First-principles data

SCAN+rVV10 gives tetragonal NiCu₂Al (space group I4/mmm, tetragonal) a volume of 11.4 Å^3/atom.
PET-MAD-S 1.6 (machine-learned potential) gives trigonal Sc₂S (space group P3̄m1, trigonal) (uniaxial strain ∥ [11̄00]: +3.6%) a volume of 21.1 Å^3/atom.
MACE-MPA-0 (machine-learned potential) gives MgCd3SeTeS2 (space group Amm2) a volume of 29.1 Å^3/atom.
mBEEF predicts that trigonal Pd₄Te₇Se (space group P3m1, trigonal) has a volume of 23.3 Å^3/atom.
PET-OMAD-S (machine-learned potential) predicts that LaPtP (space group P-6m2) has a volume of 20.5 Å^3/atom.
PBEsol gives monoclinic HfPtHg (space group P2₁/m, monoclinic) a volume of 18.4 Å^3/atom.
MS-PBEl gives tetragonal Rb₂TeO₂F₄ (space group I4/m, tetragonal) a volume of 21.5 Å^3/atom.
PBEsol predicts that Ba2SrH3O3Br3 (space group R3) has a volume of 20.4 Å^3/atom.